orthorhombic Ag<sub>2</sub>HgGeSeTe<sub>3</sub> (Aem2), Cm order with 42% unlike pairs by DFT (r2SCAN) → energy per atom referenced to the Cm-ordered phase with 50% unlike pairs 1.491 meV/atom
triclinic ordered InTe<sub>0.25</sub>Se<sub>0.25</sub>S<sub>0.5</sub> (P1) by PBEsol0 (remark: doubtful: it includes the strain energy of another functional's geometry) → energy per atom referenced to the Cm-ordered phase with 50% unlike pairs -2.583 meV/atom
monoclinic Si<sub>2</sub>GeC<sub>3</sub> (Cm), Cm order with 33% unlike pairs by GFN1-xTB (tight binding) (remark: doubtful: it includes the strain energy of another functional's geometry) → energy per atom referenced to the Cm-ordered phase with 50% unlike pairs 3.219 meV/atom